DFT results

When Sr/1T-PtS2 monolayer with one upper-face S monovacancy (one Sr atom, no substrate) (at the transition state for passing through) is calculated with r2SCAN+rVV10, the signed height from the midplane of the layer, positive above is -0.23 Å, the net atomic charge of Sr from Bader analysis is 1.44 e, the Hirshfeld spin population of Sr, N↑ − N↓ is 0.00 μ_B, the total magnetization is 0.0 μ_B, the shortest Sr-S distance is 2.72 Å and the shortest Sr-Pt distance is 2.79 Å.

We ran r2SCAN+rVV10 on the band of the C-H stretch of CH bonded to two C, Mo and Pt (mixed with the C-H stretch of CH bonded to two C and three Mo; one mode per cell) at the reacting site after the step Pt(MeCp)Me3 → Pt(MeCp)Me2* + Me* on clean (110) surface of molybdenum (1.1 nm² cell) (remark: other bonds also changed, which the equation doesn't show; the product may have lower forms) and found that its mean bond length ⟨r⟩ of the stretching bonds is 1.095 Å, its k_∥ (Cartesian, interatomic, along the bond) is 30.0 eV/Å² and its contribution of the assigned motion to the band is 77 %.

We ran LAK on r2SCAN geometries on an O atom (bonded to 2 In and 2 Zn at 1.90 to 2.22 Å) in amorphous In-Zn oxide (In:Zn = 1:2) (defect-free, quenched sample 5) (remark: such values missed their lab check; a learned potential made the glass) and found that its oxygen-17 quadrupolar coupling C_Q is -2.94 MHz.

When the complex formed by lithium at the gallium position and zirconium at the gallium position in β-Ga2O3 (#12) (charge 0, spin 1/2, on the Ga site with 4 O at a mean 1.84 Å and the Ga site with 6 O at a mean 2.00 Å, about C1 symmetry, nucleus: Ga with 4 O at 1.83 to 1.86 Å, 3.29 Å from the atom with the most spin) is calculated with PBEsol on HSE06 geometries (remark: the isotropic part lacks core polarization), the isotropic hf interaction constant a of ⁶⁹Ga is -23.6 MHz and the axial hyperfine coupling constant b of ⁶⁹Ga (with A∥ = a + 2b) is 0.72 MHz.

We ran r2SCAN ΔSCF on an O atom (neighbours Ga at 1.84 Å (which has 4 O), Ga at 1.88 Å (4 O), Zn at 2.00 Å (5 O)) in non-crystalline In–Ga–Zn oxide with [In]:[Ga]:[Zn] = 3:2:1 (defect-free, quenched sample 8) (remark: not checked against measurements; a learned potential made the glass) and found that its ΔE_B(O 1s) with respect to the pristine-film O average is 0.28 eV.

When an N atom (in C11H24HfN3, which has no bond to the surface; bonded to H, 2 C and Hf; donating 2 H bonds to O) of reacted HfCp(NMe2)3 (turned into C11H24HfN3 (with H from the slab, with no bond to the surface)) on (111) surface of TiN with a full oxygen overlayer where the next nitrogen layer would lie and hydrogen on every third oxygen atom (coverage 0.62 per nm²) is calculated with RPBE ΔSCF on r2SCAN+rVV10 geometries (remark: not checked against measurements; an idealized termination; other products may be lower; the hole is probably overscreened in this small cell; a charge-transfer final state, so the main line may lie higher), the core-level N 1s binding-energy shift (relative to N bonded to 2 C and Hf in gaseous HfCp(NMe2)3, a mean over 3 such atoms, after adding the adsorbate-free surface's work function) is 2.02 eV.

We ran rev-vdW-DF2 on CH2CHCHC adsorbed on Rh(100) and found that its adsorbate net charge from Bader charge analysis is -0.52 e, its work function shift on adsorption at 1 adsorbate per 1.16 nm² is -0.56 eV and its highest-frequency harmonic mode of the adsorbate is 3059 cm^-1.

We ran DFT-HSE06 on the complex formed by magnesium at the zirconium position and titanium at the zirconium position in monoclinic ZrO2 (in its lowest form at each charge) (remark: the pair may not be bound; not checked against measurements) and found that its relaxation volume at charge -3, Fermi level at the top of the valence band is -1.0 Å^3 and its trace of the relaxation volume tensor for q = -3, E_F at the CBM is 0.7 Å^3.

When the product complex of the gas-phase ligand exchange IrH3F3 + AlH3 → IrH4F2 + AlH2F (quartet) is calculated with ωB97X-D3(BJ), the r_Ir–F (bond cleaved in the reaction) is 3.90 Å, the Ir-F Mayer bond order (bond broken by the reaction) is 0.00, the r_Al–H (bond cleaved in the reaction) is 3.61 Å, the Al-H Mayer bond order (bond broken by the reaction) is 0.00, the r_Ir–H (bond formed during the reaction) is 1.63 Å and the Mayer bond order of the new Ir–H bond made by the reaction is 0.81.

We ran r2SCAN-D4/SMD//B3LYP-D4 on the aqueous cleavage of the Zr-O bond of Zr(OH)3-OZr(OH)3 (a cluster model of ZrO2) by HF2⁻ with NH4⁺ (3 further explicit waters, etchant at 1 mol/L, its parts already together, a path on which the metal first binds the new group) (remark: this method missed its lab check; includes the metal's uptake of water; the metal may hold too few waters; forms with a further bridge, which can be much lower, were left out) and found that its free energy of the pre-reaction complex with respect to the isolated reactants at 25 °C is -69.0 kJ/mol, its G_rel of the 1st TS (forming Zr–F bond, 25 °C, zero at separated reactants) is -58.1 kJ/mol, its Gibbs energy change at 25 °C from the separated reactants to the first intermediate (bond uncleaved, metal bearing a new group other than water) is -117.1 kJ/mol, its ΔG‡_TS2 vs. infinitely separated reactants, Zr-F formation with Zr-O scission, 25 °C is -85.2 kJ/mol, its G(INT2) − G(separated reactants) at 25 °C (bond intact, new non-aqua ligand on the metal) is -147.2 kJ/mol and its ΔG‡ of TS3 (step with 2 H transfers) with respect to the separated reactants at 25 °C is -121.7 kJ/mol.

We ran rev-vdW-DF2 on Mo((CH3)3CN)2(CH3NCH2)(N(CH3)2) adsorbed on Mo/Si-terminated tetragonal MoSi2(110) and found that its shortest Mo–Si bond length between adsorbate and surface is 2.50 Å, its shortest bond from adsorbate Mo to surface Mo is 2.94 Å, its shortest C–Mo bond length between adsorbate and surface is 2.28 Å, its shortest N–Mo bond length between adsorbate and surface is 1.96 Å, its shortest H–Mo bond length between adsorbate and surface is 2.11 Å and its longest Mo-N bond length in the adsorbate is 2.28 Å.

We ran TASK on a Ga vacancy near the interface of Si3N4 on the polar faces of Al0.25Ga0.75N (3.2 Å into the Al0.25Ga0.75N from interface 1, the metal face, (0001), of Al0.25Ga0.75N against Si3N4, at a site bonded to 4 N) (remark: one site in one model; the defect moves or rebonds away from this site; the same calculation in HSE06 missed its lab check) and found that its +3/0 CTL relative to the Al0.25Ga0.75N VBM is 0.24 eV.

When a Zn atom (bonded to 4 O; 2.44 Å from the defect) at interstitial H (charge +1; as a hydroxyl; nearest metals Ga at 2.3 Å, Zn at 2.4 Å, Zn at 2.4 Å, Ga at 2.7 Å and Zn at 2.7 Å) in non-crystalline In–Ga–Zn oxide with [In]:[Ga]:[Zn] = 1:3:2 is calculated with DFT-r2SCAN (remark: not checked against measurements; a learned potential made the glass; without the cell's charged background, about 0.2 eV higher per unit of positive charge; with the core hole its sign may differ), the initial-state Zn 1s core-level binding energy shift relative to the Zn average in the defect-free film is 0.46 eV and the defect-induced initial-state shift in the Zn 1s binding energy of the same atom is 0.02 eV.

We ran HSE06 ΔSCF on r2SCAN+rVV10 geometries on an F atom (in F4S; bonded to S, and to La of the surface; F-S 1.58 Å, F-surface La 3.00 Å) of reacted SF6 (split into F4S (on La) and 2 × F (on La)) on clean hexagonal La2O3(0001) (coverage 0.83 per nm²) (remark: not checked against measurements; other products may be lower; a little less sure, as it converged slowly) and found that its F 1s binding energy shift relative to F bonded to S in gas-phase SF6 is -1.69 eV.

When Co replacing Si at the (101) twin boundary in NiSi with the MnP structure (one solute atom per 1.01 nm²) is calculated with DFT-PBEsol (remark: not checked against measurements; the fracture surfaces are metastable), the effect of solute on work of separation, per solute atom, Rice-Wang (positive = cohesion-enhancing, negative = embrittling), without solute rearrangement to other surface sites is -0.41 eV.

We ran RPBE//rev-vdW-DF2 on Ni(iPr-amd)2* → Ni(CH3CH(CH3)NC(CH3)NC(CH3)CH3)(iPr-amd)* + H* on Al/Ni-terminated NiAl(110) precovered with 3.0 C2H5 per 100 Å² (1.64 nm² cell, iPr-amd: N,N'-diisopropylacetamidinate) (remark: the clean surface was searched harder than the layer; it binds differently on the clean surface) and found that its E_TS(covered) − E_TS(clean), both relative to the gas phase is 0.79 eV.